At the PBEsol level, rhombohedral NiAlO3 (space group R-3) shows a net spin moment of 0.20 Bohr magnetons per atom.

At the SCAN level, cubic MgYNiCu (space group F-43m) (lattice parameters set to MgScNiCu values) shows a net spin moment of 0.00 Bohr magnetons per atom.

At the PBEsol level, monoclinic V3GaO8 (space group Cm) (-3.6% strain along [010], no Poisson relaxation) shows a net spin moment of 0.17 Bohr magnetons per atom.

According to WC, cubic double perovskite Sr2MnWO6 (space group Fm-3m) has a net spin moment of 0.49 Bohr magnetons per atom.

According to HSE06, orthorhombic Zr2TiPd2In3 (space group Amm2) (remark: doubtful: the cell isn't fully relaxed) has a net spin moment of 0.24 Bohr magnetons per atom.

According to r²SCAN+rVV10, Co2Pd3Pt3 (space group Fmmm) has a net spin moment of 0.82 Bohr magnetons per atom.

At the DD-r²SCANH level, monoclinic Cr2AlGaS6 (space group Cm) shows a net spin moment of 0.60 Bohr magnetons per atom.

At the PBEsol level, tetragonal Co2Ni3Cu (space group P4/mmm) shows a net spin moment of 0.85 Bohr magnetons per atom.

At the HSE12s level, rhombohedral Y2CrN (space group R-3m) (ε_biax = -1.5% in the (0001) plane) shows a net spin moment of 0.82 Bohr magnetons per atom.

At the LDA (VWN) level, tetragonal YCo2P2 (space group I4/mmm) shows a net spin moment of 0.24 Bohr magnetons per atom.

At the N12 level, stannite-type Cu2MnSnSe4 (ε_biax = +1% in the (001) plane) shows a net spin moment of 0.58 Bohr magnetons per atom.

According to r2SCAN, triclinic CaMnBr5Cl (space group P1) has a net spin moment of 0.38 Bohr magnetons per atom.

At the PBEsol+SOC level, Fe2Bi2O7 (space group C2/m) shows a net spin moment of 0.54 Bohr magnetons per atom.

According to HSE06, cubic ZrV3Ru4 (space group Im-3m) has a net spin moment of 0.40 Bohr magnetons per atom.

At the optB88-vdW level, D019 WCo3 (space group P63/mmc) (+1.5% biaxial strain in the (10-10) plane) shows a net spin moment of 0.23 Bohr magnetons per atom.

According to r2SCAN, hexagonal AlNiP (space group P-6m2) (lattice parameters set to MgNiP values) has a net spin moment of 0.00 Bohr magnetons per atom.

At the LDA+U level, monoclinic CuF3 (space group C2/m) (ε_biax = -2.4% in the (001) plane) shows a net spin moment of 0.50 Bohr magnetons per atom.

According to r2SCAN, half-Heusler MnRhSb has a net spin moment of 1.22 Bohr magnetons per atom. Experimentally, MnRhSb (F-43m) has a saturation moment per atom of 1.21 μB (C1_b half-Heusler).

At the PBEsol level, TiNbCo10 (space group C2/m) shows a net spin moment of 0.84 Bohr magnetons per atom.

According to HSE12s, monoclinic VPb2Br6 (space group C2/m) has a net spin moment of 0.33 Bohr magnetons per atom.

At the PBEsol level, Fe3Sn2Pb (space group Amm2) shows a net spin moment of 0.96 Bohr magnetons per atom.

According to HSE06, hexagonal Tm2In (space group P63/mmc) (external pressure of 4 GPa) (remark: doubtful: the cells may be in different spin or electronic states, so their differences needn't come from the stated change) has a net spin moment of 1.01 Bohr magnetons per atom.

At the r²SCAN+rVV10 level, YMoGa (space group P4/nmm) shows a net spin moment of 0.22 Bohr magnetons per atom.

According to r2SCAN, tetragonal ZrCo2As2 (space group I4/mmm) (lattice parameters set to ZrCo2P2 values) has a net spin moment of 0.26 Bohr magnetons per atom.